Calculated properties

| Crystal | Case | Method | Remark | Result |
|---|---|---|---|---|
| vacuum-separated HfO2 (010) slab containing 6 cation planes and constructed from the antipolar orthorhombic structure (space group Pbca) | 10.0 × 5.2 × 5.0 Å cell setting, +3% equibiaxial strain, adsorbate-free | r2SCAN+rVV10 | not checked against measurements | surface energy (mean of both faces, relative to the equally strained crystal) 1.87 J/m2; energy relative to the bulk monoclinic (P21/c) phase without strain 623.6 meV per cation; energy of the equally strained crystal that it was cut from relative to the bulk monoclinic (P21/c) phase without strain 104.7 meV per cation; magnitude of the difference between its faces' vacuum levels 0.00 eV |
| a free-standing (100) film of 6 cation layers cut from monoclinic (P21/c) ZrO2 | with 1 × (O replaced by 2 F) on each face per 28 Å² cell | PBEsol on r2SCAN+rVV10 geometries | not checked against measurements | surface energy (mean of both faces, relative to the crystal and free HF and H2O at 0 K) 0.33 J/m2; energy relative to the bulk monoclinic (P21/c) phase and free HF and H2O at 0 K 95.1 meV per cation; energy change from the bare film (per O replaced by 2 F, taking up HF and giving off H2O, negative if favorable) -2.190 eV; magnitude of the difference between its faces' vacuum levels 0.01 eV |